{"compound": "half-Heusler TiPtSn", "space_group": "F-43m", "method": "DFT-r2SCAN", "Poisson's ratio (Voigt–Reuss–Hill average)": 0.317, "polycrystalline longitudinal sound velocity [km/s]": 4.817, "S-wave velocity of the polycrystalline material [km/s]": 2.494, "Debye temperature derived from elastic moduli [K]": 307.5}
{"compound": "Mo3Fe", "space_group": "Pm-3n", "system": "fixed V3Fe cell", "method": "DFT-PBEsol", "Poisson's ratio (Voigt–Reuss–Hill average)": 0.339, "polycrystalline longitudinal sound velocity [km/s]": 7.858, "S-wave velocity of the polycrystalline material [km/s]": 3.883, "Debye temperature derived from elastic moduli [K]": 565.5}
{"compound": "Si3P4", "space_group": "P-43m", "system": "fixed Si3As4 cell", "method": "DFT-r2SCAN", "Poisson's ratio (Voigt–Reuss–Hill average)": 0.110, "polycrystalline longitudinal sound velocity [km/s]": 6.820, "S-wave velocity of the polycrystalline material [km/s]": 4.514, "Debye temperature derived from elastic moduli [K]": 528.0}
{"compound": "SiF4", "space_group": "I-43m", "method": "DFT (LDA)", "Poisson's ratio (Voigt–Reuss–Hill average)": 0.303}
{"compound": "MoCr4Mg", "space_group": "F-43m", "method": "DFT-HSE06", "Poisson's ratio (Voigt–Reuss–Hill average)": 0.320, "polycrystalline longitudinal sound velocity [km/s]": 7.050, "S-wave velocity of the polycrystalline material [km/s]": 3.628, "Debye temperature derived from elastic moduli [K]": 516.8}
{"compound": "Hf3NbN", "space_group": "Pm-3m", "method": "WC", "Poisson's ratio (Voigt–Reuss–Hill average)": 0.274, "polycrystalline longitudinal sound velocity [km/s]": 4.944, "S-wave velocity of the polycrystalline material [km/s]": 2.760, "Debye temperature derived from elastic moduli [K]": 354.0}
{"compound": "Fe2Pd3Ni3", "space_group": "Pmmm", "method": "r2SCAN+rVV10", "Poisson's ratio (Voigt–Reuss–Hill average)": 0.313, "polycrystalline longitudinal sound velocity [km/s]": 5.625, "S-wave velocity of the polycrystalline material [km/s]": 2.936, "Debye temperature derived from elastic moduli [K]": 421.0}
{"compound": "elpasolite Cs2KGaF6", "method": "DFT-PBEsol", "Poisson's ratio (Voigt–Reuss–Hill average)": 0.291, "polycrystalline longitudinal sound velocity [km/s]": 3.753, "S-wave velocity of the polycrystalline material [km/s]": 2.039, "Debye temperature derived from elastic moduli [K]": 258.9}
{"compound": "LuFeSi", "space_group": "Cmcm", "method": "DFT-r2SCAN", "remark": "doubtful: it relaxed to a cell whose proportions differ from the given one's by over 8%", "Poisson's ratio (Voigt–Reuss–Hill average)": 0.252, "polycrystalline longitudinal sound velocity [km/s]": 4.509, "S-wave velocity of the polycrystalline material [km/s]": 2.598, "Debye temperature derived from elastic moduli [K]": 336.7}
{"compound": "Sn3P4", "space_group": "P-43m", "method": "DFT-r2SCAN", "Poisson's ratio (Voigt–Reuss–Hill average)": 0.228, "polycrystalline longitudinal sound velocity [km/s]": 4.490, "S-wave velocity of the polycrystalline material [km/s]": 2.665, "Debye temperature derived from elastic moduli [K]": 299.5}
{"compound": "WCo4Ga3", "space_group": "P4/mmm", "method": "DFT-PBEsol", "Poisson's ratio (Voigt–Reuss–Hill average)": 0.318, "polycrystalline longitudinal sound velocity [km/s]": 5.621, "S-wave velocity of the polycrystalline material [km/s]": 2.907, "Debye temperature derived from elastic moduli [K]": 426.4}
{"compound": "Rh7Al", "space_group": "Fm-3m", "method": "BEEF-vdW", "Poisson's ratio (Voigt–Reuss–Hill average)": 0.261, "polycrystalline longitudinal sound velocity [km/s]": 6.011, "S-wave velocity of the polycrystalline material [km/s]": 3.420, "Debye temperature derived from elastic moduli [K]": 467.6}
{"compound": "Hf4O", "space_group": "Pm-3m", "method": "DFT-PBEsol", "Poisson's ratio (Voigt–Reuss–Hill average)": 0.261, "polycrystalline longitudinal sound velocity [km/s]": 4.401, "S-wave velocity of the polycrystalline material [km/s]": 2.503, "Debye temperature derived from elastic moduli [K]": 319.0}
{"compound": "LiGaC4N4", "space_group": "P-43m", "method": "DFT-PBEsol", "Poisson's ratio (Voigt–Reuss–Hill average)": 0.439, "polycrystalline longitudinal sound velocity [km/s]": 4.520, "S-wave velocity of the polycrystalline material [km/s]": 1.486, "Debye temperature derived from elastic moduli [K]": 183.3}
{"compound": "Sc6Al2O", "space_group": "Fm-3m", "method": "vdW-DF2", "Poisson's ratio (Voigt–Reuss–Hill average)": 0.258, "polycrystalline longitudinal sound velocity [km/s]": 6.517, "S-wave velocity of the polycrystalline material [km/s]": 3.722, "Debye temperature derived from elastic moduli [K]": 455.5}
{"compound": "LaCu5", "space_group": "F-43m", "method": "DFT-r2SCAN", "Poisson's ratio (Voigt–Reuss–Hill average)": 0.385, "polycrystalline longitudinal sound velocity [km/s]": 4.140, "S-wave velocity of the polycrystalline material [km/s]": 1.793, "Debye temperature derived from elastic moduli [K]": 243.6, "lab value": "LaCu5 (Haucke compound, P6/mmm): Debye temperature 258.9 K (polycrystal, calorimetric, low-temperature calorimetry)"}
{"compound": "Lu2Zr2S7", "space_group": "Fd-3m", "method": "DFT-PBEsol", "Poisson's ratio (Voigt–Reuss–Hill average)": 0.366, "polycrystalline longitudinal sound velocity [km/s]": 4.785, "S-wave velocity of the polycrystalline material [km/s]": 2.197, "Debye temperature derived from elastic moduli [K]": 261.8}
{"compound": "Lu2Ni2O7", "space_group": "Fd-3m", "method": "DFT-r2SCAN", "remark": "doubtful: two programs disagree under PBEsol", "Poisson's ratio (Voigt–Reuss–Hill average)": 0.261, "polycrystalline longitudinal sound velocity [km/s]": 6.754}
{"compound": "L12 HfPt3", "method": "DFT-r2SCAN", "Poisson's ratio (Voigt–Reuss–Hill average)": 0.294, "polycrystalline longitudinal sound velocity [km/s]": 4.599, "S-wave velocity of the polycrystalline material [km/s]": 2.484, "Debye temperature derived from elastic moduli [K]": 327.3}
{"compound": "YAuCu4", "space_group": "F-43m", "method": "DFT-r2SCAN", "Poisson's ratio (Voigt–Reuss–Hill average)": 0.365, "polycrystalline longitudinal sound velocity [km/s]": 4.239, "S-wave velocity of the polycrystalline material [km/s]": 1.957, "Debye temperature derived from elastic moduli [K]": 267.8}
{"compound": "TaB12", "space_group": "Fm-3m", "method": "DFT-r2SCAN", "Poisson's ratio (Voigt–Reuss–Hill average)": 0.204, "polycrystalline longitudinal sound velocity [km/s]": 9.700, "S-wave velocity of the polycrystalline material [km/s]": 5.912, "Debye temperature derived from elastic moduli [K]": 990.5}
{"compound": "KHgCl3", "space_group": "Pm-3m", "method": "DFT-PBEsol", "Poisson's ratio (Voigt–Reuss–Hill average)": 0.373, "polycrystalline longitudinal sound velocity [km/s]": 3.422, "S-wave velocity of the polycrystalline material [km/s]": 1.542, "Debye temperature derived from elastic moduli [K]": 169.5}
{"compound": "CS2", "space_group": "P42/mnm", "method": "r2SCAN+D3(BJ)", "remark": "doubtful: two programs disagree under rVV10", "Poisson's ratio (Voigt–Reuss–Hill average)": 0.330}
{"compound": "NiPd3", "space_group": "Cmmm", "method": "DFT-PBEsol", "Poisson's ratio (Voigt–Reuss–Hill average)": 0.341, "polycrystalline longitudinal sound velocity [km/s]": 5.133, "S-wave velocity of the polycrystalline material [km/s]": 2.523, "Debye temperature derived from elastic moduli [K]": 352.6}